First-principles data

With ωB97X-D3(BJ), we obtain for the product complex of the gas-phase protolysis PtF6 + CH3OH → Pt(CH3O)F5 + HF (triplet) a H-F distance (bond that the reaction forms) of 0.94 Å and a H-F Mayer bond order (bond that the reaction forms) of 0.91.